Calculated properties

With HSE06, we obtain for the trigonal GaIn$_{3}$N$_{3}$As (11$\bar{2}$0) surface (space group P3m1) (film thickness 5.4 Å) an electron affinity of 4.42 eV. With HSE06, we obtain for the (101) surface of rutile TiO2 (space group P42/mnm) (10.0 Å film) an electron affinity of 4.12 eV. As measured, TiO2 (rutile, P42/mnm) has an electron affinity of 3.9 eV (approximate).